{"compound": "CHCCHCHCC* splitting into CCHCHCC* and CH* on the (110) facet of D0₂₃-ZrAl₃, Al-terminated", "method": "r²SCAN+rVV10//rev-vdW-DF2", "remark": "not checked against measurements", "reaction energy at infinite separation of the adsorbed species [eV]": -0.11}
{"compound": "the reaction Zn(C2H5)2Cl* → Zn(C2H5)2* + Cl* on W(110)", "method": "r²SCAN+rVV10//rev-vdW-DF2", "remark": "this method puts whole depositions too far uphill; a bond is so stretched that an adsorbate may be little more than its pieces", "reaction energy at infinite separation of the adsorbed species [eV]": -1.95}
{"compound": "uncovered monoclinic ZrO₂(-111)", "system": "reaction SiCl3* → SiCl2* + Cl* (further dissociation; following Si2Cl6 → SiCl3* + SiCl3*; the grafted Si is bonded to one O of the surface; SiCl3 = trichlorosilyl), 1.33 nm² cell", "method": "r²SCAN+rVV10", "remark": "not checked against measurements", "reaction energy (ΔE_rxn) [eV]": -0.21, "reaction energy into the product at the optimal site identified [eV]": -0.40}
{"compound": "Au(111) with 0.9 F/nm² on the terrace", "system": "etch step *AuF + *F → AuF2(g) (the Au is an adatom, and takes F from the terrace), 1.16 nm² cell", "method": "RPBE//r²SCAN+rVV10", "remark": "not checked against measurements; the open-shell product is less sure", "ΔE_rxn including desorption of the products [eV]": 1.02, "desorption energy of the gaseous reaction product [eV]": 1.48}